{"compound": "In2GaAlS6", "space_group": "P-6m2", "system": "at 0.5 GPa", "method": "GLLB-SC", "calculated smallest direct gap [eV]": 1.383}
{"compound": "SiSe2", "space_group": "C2", "system": "+2% biaxial strain in the (001) plane, other dimensions held", "method": "HSE06@PBE", "calculated smallest direct gap [eV]": 2.407}